DFT results

| Compound | Symmetry | System | Theory | Remark | Result |
|---|---|---|---|---|---|
| LiNbS3 | R3c | - | DFT-r2SCAN | - | hole mass (harmonic mean over directions) 0.798 m_e |
| Cl6PbSnZn | P312, No. 149 | using the CdSnPbCl6 cell parameters | WC | doubtful | hole mass (harmonic mean over directions) 0.708 m_e |
| S2SeTeZn4 | P3m1, No. 156 | - | DFT-PBE | - | hole mass (harmonic mean over directions) 0.250 m_e; shear modulus (Hill average) 27.12 GPa; Young's modulus (Hill average) 70.30 GPa; elastic constant C11 95.37 GPa; elastic constant C12 41.40 GPa |
| Al2Ga3InN6 | P31m, No. 157 | - | LAK | - | hole mass (harmonic mean over directions) 0.553 m_e |
| ordered In0.5Ga0.5S | P6_3mc, No. 186 | ε_biax = -1.5% in the (0001) plane | DFT (LDA) | - | hole mass (harmonic mean over directions) 0.330 m_e |
| AgGaTe2 | I-42d | - | DFT-PBEsol | doubtful: the gap is so narrow that the bands may be inverted | hole mass (harmonic mean over directions) 0.074 m_e |
| O8Sn7Zn | Cm, No. 8 | - | DFT (LDA) | - | hole mass (harmonic mean over directions) 2.323 m_e |
| ordered Na0.75Rb0.25F | Imma, No. 74 | Imma ordering, 50% unlike pairs | MS2 | doubtful | hole mass (harmonic mean over directions) 1.908 m_e |
| Hf2TiO6 | I4/mmm | at 4 GPa | DFT-PBE | doubtful | hole mass (harmonic mean over directions) 0.670 m_e |
| Sr4Ti3O10 | I4/mmm | +1.6% uniaxial strain along [100] | DFT-PBEsol | doubtful | hole mass (harmonic mean over directions) 1.488 m_e |
| ZnGeO2 | Cmc21 | - | DFT-PBE | - | hole mass (harmonic mean over directions) 0.711 m_e |
| monoclinic hafnium oxide | - | +0.8% uniaxial strain parallel to [010] | DFT-r2SCAN | - | hole mass (harmonic mean over directions) 2.576 m_e |